DFT results

Within PET-OMAD-S (machine-learned potential), ZnGaSnSb3 [No. 44] is found to have a G_H of 20.56 GPa, a VRH-averaged elastic modulus E of 53.57 GPa, an isotropic Poisson ratio (VRH) of 0.303, a speed of sound (longitudinal, polycrystalline) of 3.578 km s⁻¹, a transverse acoustic velocity v_T in polycrystalline form of 1.903 km s⁻¹ and an elastic Debye temperature θ_D of 203.3 K. InAl2B2Sb4P [No. 44] was studied in MACE-MPA-0 (machine-learned potential), where its G_H equals 28.30 GPa, its VRH-averaged elastic modulus E equals 74.71 GPa, its isotropic Poisson ratio (VRH) equals 0.320, its empirical Vickers hardness estimate equals 4.273 GPa, its speed of sound (longitudinal, polycrystalline) equals 4.671 km s⁻¹ and its transverse acoustic velocity v_T in polycrystalline form equals 2.403 km s⁻¹. Within PET-OMat-S (machine-learned potential), CaTlInPbI6 [R3] is found to have a G_H of 3.96 GPa, a VRH-averaged elastic modulus E of 10.90 GPa, an elastic stiffness c11 of 20.00 GPa, an elastic stiffness c12 of 15.24 GPa, an elastic stiffness c13 of 11.76 GPa and an elastic stiffness c33 of 17.28 GPa. Within SevenNet-0 (machine-learned potential), PbZrN2 [No. 166] is found to have a G_H of 50.42 GPa, a VRH-averaged elastic modulus E of 136.2 GPa, an elastic stiffness c11 of 271.2 GPa, an elastic stiffness c12 of 134.7 GPa, an elastic stiffness c13 of 94.28 GPa and an elastic stiffness c33 of 204.0 GPa. Within r²SCAN, Ca2SiO4 [No. 139] (under 16 GPa) is found to have a G_H of 134.9 GPa, a VRH-averaged elastic modulus E of 341.8 GPa, an elastic stiffness c11 of 407.0 GPa, an elastic stiffness c12 of 152.2 GPa and an elastic stiffness c13 of 159.6 GPa. In experiments on Ca2SiO4 (phase not stated) at ambient pressure, the Young's modulus is 140 GPa. BaPt [No. 194] was studied in HISS, where its G_H equals 19.76 GPa, its VRH-averaged elastic modulus E equals 52.70 GPa, its elastic stiffness c11 equals 74.80 GPa, its elastic stiffness c12 equals 40.86 GPa, its elastic stiffness c13 equals 33.98 GPa and its elastic stiffness c33 equals 112.6 GPa. Ba2IrCoCd4 [Amm2] was studied in SevenNet-l3i5 (machine-learned potential), where its G_H equals 13.93 GPa, its VRH-averaged elastic modulus E equals 36.55 GPa, its isotropic Poisson ratio (VRH) equals 0.312, its speed of sound (longitudinal, polycrystalline) equals 2.594 km s⁻¹, its transverse acoustic velocity v_T in polycrystalline form equals 1.357 km s⁻¹ and its elastic Debye temperature θ_D equals 151.1 K. La2Zn2Cu [No. 12] was studied in PET-MAD-S 1.6 (machine-learned potential) (remark: doubtful: it relaxed to a cell whose proportions differ from the given one's by over 8%), where its G_H equals 15.00 GPa, its VRH-averaged elastic modulus E equals 40.79 GPa, its isotropic Poisson ratio (VRH) equals 0.360, its speed of sound (longitudinal, polycrystalline) equals 3.180 km s⁻¹, its transverse acoustic velocity v_T in polycrystalline form equals 1.488 km s⁻¹ and its elastic Debye temperature θ_D equals 175.0 K.